crystal, space group, method, result
CoInNbS₃, No. 11, DFT-r2SCAN, calculated band gap 0.00 eV
SrRhGa₆, No. 123, DFT-r2SCAN, plasma frequency 5.36 eV; rms Fermi velocity 8.07 ×10⁵ m/s; resistivity times mean free path 14.7 ×10⁻¹⁶ Ω m²; lowest plasma frequency 3.97 eV; highest plasma frequency 5.93 eV; resistivity times mean free path along best axis 12.0 ×10⁻¹⁶ Ω m²
RbMgZnCl₅, No. 15, r2SCAN+rVV10, mean Bader charge (Rb) 0.87 e; mean Bader charge (Mg) 1.75 e; mean Bader charge (Zn) 1.19 e; mean Bader charge (Cl) -0.76 e
C₅H₄MgN₂O₅, No. 4, DFT-HSE06, calculated band gap 4.61 eV
NiCo₂IrSe₈, No. 10, DFT-r2SCAN, "electrons per atom (filled shells, Se 4p) 4.3; band centre from the Fermi level (filled shells, Se 4p) -4.51 eV"
Hf₃TcRu₂, No. 123, DFT-r2SCAN, colour CIELAB (L*) 76; colour CIELAB (a*) 2; colour CIELAB (b*) 1; colour CIELAB (C*) 2
Sr₃MgH₈, No. 186, r2SCAN shifted to the HSE06 gap, refractive index at long wavelengths 1.98; electronic permittivity 3.91; refractive index at 589 nm 2.05; birefringence at long wavelengths 0.013; birefringence at 589 nm 0.016; Abbe number 19
CaLaB12, P4/mmm, DFT-r2SCAN, reflectance (450 nm) 29 %; reflectance (550 nm) 27 %; reflectance (633 nm) 18 %; reflectance (650 nm) 16 %
dialuminum triselenide, No. 14, r2SCAN+rVV10 shifted to the HSE06 gap, refractive index at long wavelengths 2.29; electronic permittivity 5.25; refractive index at 589 nm 2.40; birefringence at long wavelengths 0.038; birefringence at 589 nm 0.055; Abbe number 17
Ag2PdCl4, Cmce, DFT-r2SCAN, "electrons per atom (filled shells, Ag 4d) 9.9; band centre from the valence band top (filled shells, Ag 4d) -2.20 eV; electrons per atom (filled shells, Pd 4d) 8.8; band centre from the valence band top (filled shells, Pd 4d) -2.26 eV; electrons per atom (filled shells, Cl 3p) 5.5; band centre from the valence band top (filled shells, Cl 3p) -3.50 eV"
LiBaPaSe₃, No. 11, r2SCAN+rVV10, formation energy -1.78 eV per atom
CrFeNi, No. 107, DFT-r2SCAN, nearest neighbours (Cr–Fe) 2.50 Å; nearest neighbours (Cr–Ni) 2.50 Å